DFT results

alpha-Ga2O3 (R-3c), Re substituting for Ga, 1 in 16 by HSE06 (remark: doubtful) => calculated widest gap near the Fermi level 2.764 eV; vs measured: undoped Ga2O3 (α, corundum, R-3c): band gap 5.1 eV
orthorhombic Au₅Ag₄In₂ (100) (Pbam), 10.5 Å film by HSE06 => work function 4.6 eV
monoclinic RhAgP₂O₈ (C2/m), neutral P-site vacancy, 36-atom cell by PBEsol => mean outward shift of the defect site's first shell of neighbours -0.101 Å, largest shift of a host atom 0.931 Å
monoclinic Cs₂Hg₂Br₂ICl₃ (Pm) by PBEsol (remark: doubtful: the cell and its end members may not have kept one structure) => energy of mixing from CsHgBrI2 and CsHgBrCl2 in the P21/m structure -0.270 meV/atom
tetragonal LaAg₂SnGe (I4mm), Al-for-Ge substitution, 1 in 5 by MACE-MPA-0 (machine-learned potential) => substitution energy 0.1 eV
RuCu5 (C2/m), (100) surface, 7.7 Å film by r2SCAN => density of states within about 0.2 eV of the Fermi level 0.523 states/eV per atom
rhombohedral Au₂CuZn₄ (R3̄m), neutral Cu-site vacancy, 28-atom cell, from the pure elements by LDA (remark: doubtful: it includes the strain energy of another functional's geometry) => formation energy 1.5 eV
β-Y2Si2O7 (C2/m), Re substituting for Si, 1 in 6 by HSE06 => calculated widest gap near the Fermi level 2.915 eV, calculated gap between filled and empty levels 2.163 eV, net spin moment of the cell 1 μB, largest spin moment on one atom 0.517 μB
monoclinic SrMnZrN₃ (P2₁/m) by HISS => magnetic moment 0.5 μB per atom
chalcopyrite CdGeAs₂ (I4̄2d) by r2SCAN => calculated gap between filled and empty levels 0.098 eV
orthorhombic Sr₂FeO₃ (Immm), neutral Fe-site vacancy, 30-atom cell by HSE06 => calculated widest gap near the Fermi level 1.978 eV, calculated gap between filled and empty levels 1.978 eV, net spin moment of the cell 14 μB, largest spin moment on one atom 3.487 μB
tetragonal TmFe₂Si₂ (100) (I4/mmm), 3.9 Å film by r2SCAN (remark: doubtful) => surface energy 1.8 J/m²